{"compound": "CaGdCo4As4", "space_group": "P4/mmm", "system": "(102)-oriented surface", "method": "r2SCAN", "surface energy per unit area [J m⁻²]": 1.03}
{"compound": "Ba3MgTe2S3", "space_group": "Imm2", "system": "(100)-oriented surface", "method": "r2SCAN+rVV10", "surface energy per unit area [J m⁻²]": 0.52}
{"compound": "CaLaAgSeS2", "space_group": "Pnma", "system": "(210)-oriented surface", "method": "r2SCAN", "surface energy per unit area [J m⁻²]": 0.57}
{"compound": "Sr6Ca2ScO9", "space_group": "P-31m", "system": "(2-1-11)-oriented surface", "method": "r2SCAN", "surface energy per unit area [J m⁻²]": 0.57}
{"compound": "LiZn2Ge", "space_group": "Fm-3m", "system": "(210)-oriented surface", "method": "r2SCAN", "remark": "perhaps lowered by a distortion", "surface energy per unit area [J m⁻²]": 0.10}
{"compound": "CuHg2AlTe4", "space_group": "I-42m", "system": "(110)-oriented surface", "method": "r2SCAN", "surface energy per unit area [J m⁻²]": 0.27}
{"compound": "tetragonal perovskite PbTiO3", "system": "(001)-oriented surface", "method": "r2SCAN", "remark": "may be polar", "surface energy per unit area [J m⁻²]": 2.24}
{"compound": "pyrochlore Gd2Mn2O7", "system": "(110)-oriented surface", "method": "r2SCAN", "remark": "may be polar", "surface energy per unit area [J m⁻²]": 1.43}
{"compound": "ordered Ba0.25Sr1.75GaNbO6", "space_group": "P-43m", "system": "(211)-oriented surface", "method": "r2SCAN", "remark": "perhaps lowered by a distortion", "surface energy per unit area [J m⁻²]": 1.56}
{"compound": "PbBi2O4", "space_group": "R-3m", "system": "(11-23) surface", "method": "r2SCAN+rVV10", "remark": "perhaps lowered by a distortion", "surface energy per unit area [J m⁻²]": 0.19}
{"compound": "CaBi2O6", "space_group": "P-31m", "system": "(0001)-oriented surface", "method": "r2SCAN", "remark": "perhaps lowered by a distortion", "surface energy per unit area [J m⁻²]": 1.41}
{"compound": "TlSn2Br5", "space_group": "P21/c", "system": "(111)-oriented surface", "method": "r2SCAN+rVV10", "surface energy per unit area [J m⁻²]": 0.23}
{"compound": "TiWB2", "space_group": "Amm2", "system": "(100)-oriented surface", "method": "r2SCAN", "surface energy per unit area [J m⁻²]": 3.73}
{"compound": "TiGeF6", "space_group": "Cc", "system": "(100)-oriented surface", "method": "r2SCAN", "surface energy per unit area [J m⁻²]": 0.20}
{"compound": "Pb2GeTa4O13", "space_group": "P21", "system": "(101)-oriented surface", "method": "r2SCAN", "surface energy per unit area [J m⁻²]": 0.88}
{"compound": "Li10Au3Zn4GaAl2As10", "space_group": "C2", "system": "(151)-oriented surface", "method": "r2SCAN", "remark": "may be polar", "surface energy per unit area [J m⁻²]": 0.52}